Simulation summary

Calculations on Mg substituting for Hf paired with N substituting for O in monoclinic HfO₂ in P2₁/c (energetically preferred configuration in each charge state) with r2SCAN meta-GGA (remark: not checked against measurements) yield a (2+/1+) charge transition level above the VBM of 1.22 eV, a ∂(ε(+2/+1) − E_VBM)/∂P of -8 meV/GPa and a d(E_C − E_T)/dp, +2/+1 level of 14 meV/GPa.
With DD-RSH-CAM, we obtain for Zr on Y's site in rhombohedral YOF in R-3m (remark: less sure for a partly filled d or f shell; the host's gap may be too wide; this method missed its lab check) a (1+/0) charge transition level above the VBM of 6.77 eV and a (1+/0) charge transition level below the CBM of 1.76 eV.
Calculations on substitutional CH on the Se site in a freestanding 2H-MoSe₂ monolayer with r2SCAN+rVV10 (remark: a carrier spreads over the cell; such values missed their lab check) yield a (0/1−) charge transition level above the VBM of 0.41 eV, a (0/1−) charge transition level below the CBM of 1.16 eV and a (0/-1) charge transition level relative to the vacuum level of -5.17 eV.
With r2SCAN with HSE06 band edges, we obtain for a Ru interstitial in alpha-CaF₂ (remark: a lower state may be missing; less sure for a partly filled d or f shell; the host's gap may be too narrow) a (1+/0) charge transition level above the VBM of 7.34 eV, a (1+/0) charge transition level below the CBM of 2.11 eV, a (0/2−) charge transition level above the VBM of 8.03 eV and a (0/2−) charge transition level below the CBM of 1.42 eV.
Calculations on a Co interstitial in 3R-MoS₂ with G₀W₀@r2SCAN + r2SCAN+rVV10 relaxation energies (remark: a lower state may be missing; less sure for a partly filled d or f shell; a charge may not be stable; not converged with the cell's size; not checked against measurements) yield a (0/1−) charge transition level above the VBM of 0.83 eV.
Calculations on a Ga-vacancy complex in alpha-Ge (spin magnetic moments of 0 and 1 μB in charge states -1 and -2, respectively) with HISS (remark: the spin is unsure; this method missed its lab check) yield a (1−/2−) charge transition level above the VBM of 0.50 eV and a (1−/2−) charge transition level below the CBM of 0.57 eV.
Calculations on Cd on Zr's site in monoclinic ZrO2 in P21/c (in its lowest form at each charge) with r2SCAN meta-GGA (remark: not checked against measurements) yield a (0/2−) charge transition level above the VBM of 0.55 eV, a ∂(ε(0/-2) − E_VBM)/∂P of 3 meV/GPa and a d(E_C − E_T)/dp, 0/-2 level of -3 meV/GPa.
With DD-RSH-CAM, we obtain for Ti substituting for B in Al₇BN₈ in Cm (alloy with an ordered atomic arrangement) (remark: less sure for a partly filled d or f shell; this method missed its lab check) a (1+/0) charge transition level above the VBM of 3.41 eV, a (1+/0) charge transition level below the CBM of 2.51 eV, a (0/1−) charge transition level above the VBM of 4.81 eV and a (0/1−) charge transition level below the CBM of 1.11 eV.
With r2SCAN meta-GGA, we obtain for interstitial Ru in amorphous HfO₂ (averaged over the lowest-energy site in each cell) (remark: not checked against measurements; a learned potential made the glass) a (4+/3+) charge transition level above the VBM of 1.14 eV, a (3+/2+) charge transition level above the VBM of 1.57 eV, a (2+/1+) charge transition level above the VBM of 2.39 eV, a (1+/0) charge transition level above the VBM of 2.43 eV and a (0/1−) charge transition level above the VBM of 3.67 eV.
Calculations on Ga substituting for Sb in rhombohedral Sb₂Te₃ in R-3m with HSE06 hybrid DFT (remark: an unsure finite-size correction; spin-orbit coupling matters here, and is left out; a charge may not be stable; this method missed its lab check) yield a (0/1−) charge transition level above the VBM of 0.12 eV, a (0/1−) charge transition level below the CBM of 0.32 eV, a (1−/2−) charge transition level above the VBM of 0.12 eV and a (1−/2−) charge transition level below the CBM of 0.31 eV.
With HSE06 hybrid DFT, we obtain for Pt-substitutional Re in freestanding ML 1T-PtSe₂ (remark: such values missed their lab check) a (1+/0) charge transition level above the VBM of -0.02 eV, a (1+/0) charge transition level below the CBM of 2.00 eV and a (+1/0) charge transition level relative to the vacuum level of -6.16 eV.
Calculations on a W interstitial in Si₂ON₂ in Cmc2₁ with HSE06 hybrid DFT (remark: a lower state may be missing; spin-orbit coupling matters here, and is left out; less sure for a partly filled d or f shell; a charge may not be stable; the carriers may be the host's own; the host's gap may be too narrow; this method missed its lab check) yield a (3−/4−) charge transition level above the VBM of 6.58 eV and a (3−/4−) charge transition level below the CBM of 0.02 eV.
With DD-r2SCAN, we obtain for a Zn substitutional in diamond cubic Si (spin magnetic moments of 1 and 0 μB in charge states -1 and -2, respectively) (remark: this level is far from its measurements) a (1−/2−) charge transition level above the VBM of 0.63 eV and a (1−/2−) charge transition level below the CBM of 0.52 eV. In the lab, Si (Fd-3m) shows a defect level above the valence band of 0.31 eV (for Zn, double acceptor, lower level) and a defect level below the conduction band of 0.52 eV (for Zn, double acceptor, -/2- transition, Si site).
With dielectric-dependent range-separated hybrid r2SCAN, we obtain for free-standing ML β-ZrNCl containing one Zr_N point defect (remark: a shallow level, mostly set by the cell's size; depends on the cell's size; the same atoms are lower as another defect; such values missed their lab check) a (1+/0) charge transition level above the VBM of 3.07 eV, a (1+/0) charge transition level below the CBM of 0.81 eV and a (+1/0) charge transition level relative to the vacuum level of -4.90 eV.
Calculations on Nb on Si's site in α-quartz SiO2 in P3221 (net spin 1 μB at charge 0 and 2 μB at charge -1) with HISS (remark: this method missed its lab check) yield a (0/1−) charge transition level above the VBM of 7.33 eV and a (0/1−) charge transition level below the CBM of 1.64 eV.
Calculations on H substituting for P in zinc-blende GaP with DD-RSH-CAM (remark: a charge may not be stable) yield a (0/1−) charge transition level above the VBM of 1.59 eV, a (0/1−) charge transition level below the CBM of 0.72 eV, a (1−/2−) charge transition level above the VBM of 1.80 eV and a (1−/2−) charge transition level below the CBM of 0.51 eV.
Calculations on N on O's site in amorphous In-Ga-Zn oxide (In:Ga:Zn = 2:1:1) (at an O site originally bonded to Ga at 1.83 Å, Ga at 1.84 Å, Zn at 2.03 Å) with HSE06 hybrid DFT (remark: a learned potential made the glass; not checked against measurements, and a related check on crystals missed; one site in one model) yield a (1+/1−) charge transition level above the VBM of 1.70 eV.
Calculations on Li substituting for Ga paired with a H interstitial in β-Ga₂O₃ (energetically preferred configuration in each charge state) with HSE06 hybrid DFT (remark: not checked against measurements) yield a (1+/0) charge transition level above the VBM of 1.07 eV, a ∂(ε(+1/0) − E_VBM)/∂P of -10 meV/GPa and a d(E_C − E_T)/dp, +1/0 level of 56 meV/GPa.
Calculations on C_i (intralayer) in free-standing monolayer 2H-WS₂ with dielectric-dependent range-separated hybrid r2SCAN (remark: the same atoms are lower as another defect; one charge is never the lowest in HSE06 (negative U); such values missed their lab check) yield a (2+/1+) charge transition level above the VBM of 0.68 eV, a (2+/1+) charge transition level below the CBM of 2.25 eV, a (+2/+1) charge transition level relative to the vacuum level of -5.75 eV, a (1+/0) charge transition level above the VBM of 0.29 eV, a (1+/0) charge transition level below the CBM of 2.63 eV and a (+1/0) charge transition level relative to the vacuum level of -6.14 eV.
With HSE06 hybrid DFT, we obtain for C on Se's site in Ge4Se3S in P-1 (an ordered alloy, on the 2i site with 3 Ge neighbours at a mean 2.57 Å) (remark: may be too deep; a charge may not be stable) a (1−/2−) charge transition level above the VBM of 0.45 eV and a (1−/2−) charge transition level below the CBM of 1.03 eV.
Calculations on Se-site substitutional O₂ in a single layer of InSe in vacuum with r2SCAN+rVV10 (remark: such values missed their lab check) yield a (2+/1+) charge transition level above the VBM of -0.93 eV, a (2+/1+) charge transition level below the CBM of 3.00 eV, a (+2/+1) charge transition level relative to the vacuum level of -7.20 eV, a (1+/0) charge transition level above the VBM of -0.23 eV, a (1+/0) charge transition level below the CBM of 2.30 eV and a (+1/0) charge transition level relative to the vacuum level of -6.50 eV.
With HSE06 + a hydrogenic model with r2SCAN's band mass, we obtain for Al substituting for Si in 3C-SiC in F-43m (remark: not checked against measurements) a (0/1−) charge transition level above the VBM of 0.18 eV and a (0/1−) charge transition level below the CBM of 2.05 eV. Experiment gives SiC (3C, F-43m) a defect level above the valence band of 200 meV (for Al, acceptor, approximate value, Hall effect) and a defect level above the valence band of 257 meV (for Al, acceptor, Si site, photoluminescence).
With rev-vdW-DF2, we obtain for substitutional C on the Se sublattice next to an adjacent V_Se in the same Se sublayer of unsupported monolayer 2H-WSe₂ (remark: such values missed their lab check) a (0/1−) charge transition level above the VBM of 0.96 eV, a (0/1−) charge transition level below the CBM of 0.64 eV, a (0/-1) charge transition level relative to the vacuum level of -4.36 eV, a (1−/2−) charge transition level above the VBM of 1.84 eV, a (1−/2−) charge transition level below the CBM of -0.24 eV and a (-1/-2) charge transition level relative to the vacuum level of -3.47 eV.
Calculations on Si substituting for O in B-Ta₂O₅ (Wyckoff position 4e, coordinated by 2 Ta at 1.91 Å on average) with HSE06 hybrid DFT (remark: not converged with the cell's size; the host's gap is unsure) yield a (2+/1+) charge transition level above the VBM of 4.27 eV and a (2+/1+) charge transition level below the CBM of 0.49 eV.
With HISS, we obtain for interstitial O in alpha-Al2O3 in R-3c (net spin 1 μB at charge -1 and 0 μB at charge -2) (remark: one charge is never the lowest (negative U); this method missed its lab check) a (1−/2−) charge transition level above the VBM of 4.32 eV and a (1−/2−) charge transition level below the CBM of 5.13 eV.
With DD-RSH-CAM, we obtain for a Si interstitial in zinc-blende AlAs (remark: a lower state may be missing; a charge may not be stable; this method missed its lab check) a (2+/1+) charge transition level above the VBM of 1.37 eV, a (2+/1+) charge transition level below the CBM of 0.86 eV, a (1+/0) charge transition level above the VBM of 1.40 eV, a (1+/0) charge transition level below the CBM of 0.84 eV, a (0/1−) charge transition level above the VBM of 2.09 eV and a (0/1−) charge transition level below the CBM of 0.14 eV.
With HSE06 hybrid DFT, we obtain for a W interstitial in AlSb in F-43m (remark: a lower state may be missing; spin-orbit coupling matters here, and is left out; less sure for a partly filled d or f shell; this method missed its lab check) a (1+/0) charge transition level above the VBM of 0.60 eV and a (1+/0) charge transition level below the CBM of 1.16 eV.
Calculations on a N interstitial in alpha-AlF₃ with DD-RSH-CAM (remark: a lower state may be missing; the host's gap may be too wide; this method missed its lab check) yield a (1+/0) charge transition level above the VBM of 6.31 eV, a (1+/0) charge transition level below the CBM of 9.21 eV, a (0/1−) charge transition level above the VBM of 10.56 eV and a (0/1−) charge transition level below the CBM of 4.95 eV.
Calculations on W substituting for Zr in ordered Hf₀.₅Zr₀.₅O₂ in P-1 (alloy with an ordered atomic arrangement) with G₀W₀@r2SCAN + r2SCAN relaxation energies (remark: spin-orbit coupling matters here, and is left out; less sure for a partly filled d or f shell; a charge may not be stable; the carriers may be the host's own; the host's gap may be too narrow; not converged with the cell's size; not checked against measurements) yield a (1−/2−) charge transition level above the VBM of 5.60 eV.
Calculations on C substitutional at the Te site of freestanding single-layer GaTe with rev-vdW-DF2 (remark: such values missed their lab check) yield a (1+/0) charge transition level above the VBM of -0.26 eV, a (1+/0) charge transition level below the CBM of 1.72 eV, a (+1/0) charge transition level relative to the vacuum level of -5.76 eV, a (0/1−) charge transition level above the VBM of 0.89 eV, a (0/1−) charge transition level below the CBM of 0.56 eV and a (0/-1) charge transition level relative to the vacuum level of -4.60 eV.
With PBEsol on r2SCAN geometries, we obtain for interstitial Cu in amorphous HfO₂ (averaged over the lowest-energy site in each cell) (remark: not checked against measurements; a learned potential made the glass) a (2+/1+) charge transition level above the VBM of 1.02 eV.
Calculations on Ag substituting for Si in beta-Si₃N₄ (spin magnetic moments of 4 and 3 μB in charge states +1 and 0, respectively) with r2SCAN meta-GGA (remark: the spin is unsure; one charge would lose its carrier to a band; this method missed its lab check) yield a (1+/0) charge transition level above the VBM of -0.20 eV and a (1+/0) charge transition level below the CBM of 5.19 eV.